{"compound": "gaseous IrO2(OH)2⁻", "system": "singlet, anion of: dihydroxodioxoiridium", "method": "ωB97M-V//ωB97X-D3(BJ)", "singlet–triplet electronic energy gap (ET − ES) [eV]": 0.19}
{"compound": "gaseous Y(MeCp)2⁻", "system": "singlet, anion of: bis(methylcyclopentadienyl)yttrium", "method": "r²SCAN-D4//ωB97X-D3(BJ)", "singlet–triplet electronic energy gap (ET − ES) [eV]": 0.01}
{"compound": "gaseous Y(iPr-fmd)2⁻", "system": "singlet, anion of: bis(N,N'-diisopropylformamidinato)yttrium", "method": "PBE0-D3(BJ)//ωB97X-D3(BJ)", "remark": "a ground state's spin is unsure; more diffuse functions might bind the anion more; the ion is at best metastable", "singlet–triplet electronic energy gap (ET − ES) [eV]": 0.01}
{"compound": "gaseous RuMe3⁻", "system": "singlet, anion of: trimethylruthenium", "method": "PBE0-D3(BJ)//ωB97X-D3(BJ)", "singlet–triplet electronic energy gap (ET − ES) [eV]": 0.42}
{"compound": "gaseous MoCpH(CO)", "system": "name: carbonyl(cyclopentadienyl)hydridomolybdenum", "method": "ωB97M-V//ωB97X-D3(BJ)", "singlet–triplet electronic energy gap (ET − ES) [eV]": 0.17, "relative electronic energy of the quintet (singlet = 0) [eV]": 0.21}
{"compound": "gaseous HfClBr", "system": "name: bromochlorohafnium", "method": "r²SCAN-D4//ωB97X-D3(BJ)", "singlet–triplet electronic energy gap (ET − ES) [eV]": 0.18}
{"compound": "gaseous WHCl4⁺", "system": "singlet, cation of: tetrachlorohydridotungsten", "method": "ωB97M-V//ωB97X-D3(BJ)", "singlet–triplet electronic energy gap (ET − ES) [eV]": 0.42}
{"compound": "gaseous WI5⁺", "system": "singlet, cation of: tungsten pentaiodide", "method": "B2GP-PLYP-D3(BJ)//ωB97X-D3(BJ)", "remark": "a ground state's spin is unsure; the ion may have a lower form", "singlet–triplet electronic energy gap (ET − ES) [eV]": 0.62}
{"compound": "gaseous Mo(OMe)3⁺", "system": "singlet, cation of: trimethoxomolybdenum", "method": "B2GP-PLYP-D3(BJ)//ωB97X-D3(BJ)", "remark": "a ground state's spin is unsure", "singlet–triplet electronic energy gap (ET − ES) [eV]": 0.20}
{"compound": "gaseous Ru(OAc)3⁻", "system": "singlet, anion of: tris(acetato)ruthenium", "method": "ωB97M-V//ωB97X-D3(BJ)", "singlet–triplet electronic energy gap (ET − ES) [eV]": 0.46}
{"compound": "gaseous RuI(CO)2⁺", "system": "singlet, cation of: dicarbonyliodoruthenium", "method": "ωB97M-V//ωB97X-D3(BJ)", "singlet–triplet electronic energy gap (ET − ES) [eV]": 0.35}
{"compound": "gaseous VCl3(SMe)⁺", "system": "singlet, cation of: trichloro(methanethiolato)vanadium", "method": "r²SCAN-D4//ωB97X-D3(BJ)", "singlet–triplet electronic energy gap (ET − ES) [eV]": 1.01}
{"compound": "gaseous RhCl2Br", "system": "name: bromodichlororhodium", "method": "PBE0-D3(BJ)//ωB97X-D3(BJ)", "remark": "a ground state's spin is unsure", "singlet–triplet electronic energy gap (ET − ES) [eV]": -0.17, "relative electronic energy of the quintet (singlet = 0) [eV]": 0.15}
{"compound": "gaseous Mo(C6H6)(CO)2", "system": "name: (benzene)dicarbonylmolybdenum", "method": "PBE0-D3(BJ)//ωB97X-D3(BJ)", "singlet–triplet electronic energy gap (ET − ES) [eV]": 0.38}
{"compound": "gaseous CoCp(CO)(N2)", "system": "name: carbonyl(cyclopentadienyl)(dinitrogen)cobalt", "method": "r²SCAN-D4//ωB97X-D3(BJ)", "remark": "a ground state's spin is unsure", "singlet–triplet electronic energy gap (ET − ES) [eV]": 0.73}
{"compound": "gaseous Ta(O)Me2⁻", "system": "singlet, anion of: dimethyloxotantalum", "method": "ωB97M-V//ωB97X-D3(BJ)", "singlet–triplet electronic energy gap (ET − ES) [eV]": 0.44}
{"compound": "gaseous Ti(OiPr)3⁻", "system": "singlet, anion of: triisopropoxotitanium", "method": "PBE0-D3(BJ)//ωB97X-D3(BJ)", "singlet–triplet electronic energy gap (ET − ES) [eV]": 0.09}
{"compound": "gaseous Zr(NH2)2", "system": "name: diamidozirconium", "method": "r²SCAN-D4//ωB97X-D3(BJ)", "remark": "a ground state's spin is unsure", "singlet–triplet electronic energy gap (ET − ES) [eV]": -0.05}
{"compound": "gaseous Hf(OH)⁺", "system": "singlet, cation of: hydroxohafnium", "method": "B2GP-PLYP-D3(BJ)//ωB97X-D3(BJ)", "singlet–triplet electronic energy gap (ET − ES) [eV]": 0.36}
{"compound": "gaseous IrCl3Br⁺", "system": "singlet, cation of: bromotrichloroiridium", "method": "B2GP-PLYP-D3(BJ)//ωB97X-D3(BJ)", "singlet–triplet electronic energy gap (ET − ES) [eV]": 0.44}
{"compound": "gaseous Ti(C5Me5)(OMe)2⁻", "system": "singlet, anion of: dimethoxo(pentamethylcyclopentadienyl)titanium", "method": "ωB97M-V//ωB97X-D3(BJ)", "remark": "a ground state's spin is unsure; more diffuse functions might bind the anion more; the ion is at best metastable", "singlet–triplet electronic energy gap (ET − ES) [eV]": 0.09}
{"compound": "gaseous Ru(acac)(CO)⁺", "system": "singlet, cation of: (acetylacetonato)(carbonyl)ruthenium", "method": "PBE0-D3(BJ)//ωB97X-D3(BJ)", "singlet–triplet electronic energy gap (ET − ES) [eV]": 0.13}
{"compound": "gaseous Ir(CO)⁻", "system": "singlet, anion of: carbonyliridium", "method": "PBE0-D3(BJ)//ωB97X-D3(BJ)", "singlet–triplet electronic energy gap (ET − ES) [eV]": 0.51}
{"compound": "gaseous RhClBr2", "system": "name: dibromochlororhodium", "method": "B2GP-PLYP-D3(BJ)//ωB97X-D3(BJ)", "remark": "a ground state's spin is unsure", "singlet–triplet electronic energy gap (ET − ES) [eV]": 0.23, "relative electronic energy of the quintet (singlet = 0) [eV]": 0.43}